r2SCAN predicts that orthorhombic MgGeN2 in Pna2_1, #33 has a mean atoms-in-molecules (AIM) charge on Mg of 1.70 e, a mean atoms-in-molecules (AIM) charge on Ge of 2.06 e and a mean atoms-in-molecules (AIM) charge on N of -1.88 e.

r2SCAN predicts that YCoSn in P-62m has a mean atoms-in-molecules (AIM) charge on Y of 1.57 e, a mean atoms-in-molecules (AIM) charge on Co of -0.94 e and a mean atoms-in-molecules (AIM) charge on Sn of -0.63 e.